{"formula": "reaction RuO4(g) + 1/3 (CH3)3CNH2(g) → Ru(s) + 4/3 CO2(g) + 1/3 NH3(g) + 4/3 H2O(g)", "xc": "optB88-vdW//rev-vdW-DF2", "remark": "this method missed its lab check, putting depositions too far uphill", "reaction energy (electronic) [eV]": -4.46, "ΔG_rxn (200 °C, each gas at 1 bar) [eV]": -5.63, "ΔG_rxn (300 °C, each gas at 1 bar) [eV]": -5.88, "ΔG_rxn (400 °C, each gas at 1 bar) [eV]": -6.12}
{"formula": "the reaction MoCp(CO)2(NO)(g) + 4 H2O(g) → Mo(s) + 7 CO(g) + 13/2 H2(g) + 1/2 N2(g)", "xc": "rev-vdW-DF2", "remark": "this method missed its lab check, putting depositions too far uphill", "reaction energy (electronic) [eV]": 8.33, "ΔG_rxn (200 °C, each gas at 1 bar) [eV]": 0.90, "ΔG_rxn (300 °C, each gas at 1 bar) [eV]": -0.32, "ΔG_rxn (400 °C, each gas at 1 bar) [eV]": -1.55}
{"formula": "RhF₆/Al(CH₃)₃ process for Rh, RhF₆(g) + 3 Al(CH₃)₃(g) → Rh(s) + 3 Al(CH₃)F₂(g) + 6 CH₃(g)", "xc": "rev-vdW-DF2", "remark": "this method missed its lab check, putting depositions too far uphill", "reaction energy (electronic) [eV]": -4.73, "ΔG_rxn (200 °C, each gas at 1 bar) [eV]": -8.69, "ΔG_rxn (300 °C, each gas at 1 bar) [eV]": -9.41, "ΔG_rxn (400 °C, each gas at 1 bar) [eV]": -10.12}
{"formula": "the reaction Ir(MeCp)(cod)(g) + 14 NH3(g) → Ir(s) + 14 HCN(g) + 47/2 H2(g)", "case": "cod: 1,5-cyclooctadiene", "xc": "r²SCAN+rVV10//rev-vdW-DF2", "remark": "this method missed its lab check, putting depositions too far uphill", "reaction energy (electronic) [eV]": 33.61, "ΔG_rxn (200 °C, each gas at 1 bar) [eV]": 13.51, "ΔG_rxn (300 °C, each gas at 1 bar) [eV]": 10.45, "ΔG_rxn (400 °C, each gas at 1 bar) [eV]": 7.34}